Calculated properties

We ran PBE+D3(BJ) on InGa3Te4 in P3m1 and found that its lowest zone-center optical phonon frequency (negative if imaginary) is 17.35 cm-1.
We ran PET-MAD-S 1.6 (machine-learned potential) on TiTa5Al2C4 in P3m1 and found that its lowest zone-center optical phonon frequency (negative if imaginary) is 49.93 cm-1.
We ran PBE on a sheet of SnO (+0.5% biaxial strain in its plane) (remark: doubtful: the differences between the cells may be largely numerical noise or rounding) and found that its lowest zone-center optical phonon frequency (negative if imaginary) is 87.37 cm-1.
We ran PBEsol on Sc2MgO4 in R3m and found that its lowest zone-center optical phonon frequency (negative if imaginary) is 109.4 cm-1, its mean high-frequency relative permittivity is 4.139, its n_avg (long-wavelength limit, mean over directions) is 2.034 and its refractive index difference n_e − n_o is -0.065.